[DFT (r2SCAN)] Ca2MgPd4Ga3 intermetallic in P-4m2: electronic DOS in a window of about ±0.2 eV centered on the Fermi energy = 0.409 states/eV per atom
[hybrid DFT (HSE06)] Pd5Ag2Te (palladium silver telluride) in I4mm, +2.4% uniaxial deformation along [001]: electronic DOS in a window of about ±0.2 eV centered on the Fermi energy = 0.269 states/eV per atom, E_strained − E_unstrained = 2.257 meV atom⁻¹, σ_uniaxial (tensile > 0) = 1.532 GPa
[DFT (r2SCAN)] Hf6Ga2C (hafnium gallium carbide) in P4/mmm: electronic DOS in a window of about ±0.2 eV centered on the Fermi energy = 0.723 states/eV per atom
[hybrid DFT (HSE06)] Fe5SbAs3 in Imm2, strained +4.5% in shear between [001] and [100]: electronic DOS in a window of about ±0.2 eV centered on the Fermi energy = 0.269 states/eV per atom, spin polarization near EF = 2.87 %, maximum spin magnetic moment on a single atom = 2.906 Bohr magnetons
[r2SCAN+rVV10] CoPS3 in C2/m: electronic DOS in a window of about ±0.2 eV centered on the Fermi energy = 0.529 states/eV per atom
[MS-B86bl] Rh2Pd2SbAs in P4mm, -1% uniaxial strain along [110]: electronic DOS in a window of about ±0.2 eV centered on the Fermi energy = 0.156 states/eV per atom
[hybrid DFT (HSE06)] La2Pd4Pt2Al in C2/m, +3.6% uniaxial strain along [001]: electronic DOS in a window of about ±0.2 eV centered on the Fermi energy = 0.293 states/eV per atom
[DFT (r2SCAN)] Fe2PdMn6 intermetallic in C2/m, (001)-plane biaxial strain: +1.6% (remark: not the ground state; doubtful): electronic DOS in a window of about ±0.2 eV centered on the Fermi energy = 0.769 states/eV per atom, spin polarization near EF = -10.45 %, maximum spin magnetic moment on a single atom = 3.262 Bohr magnetons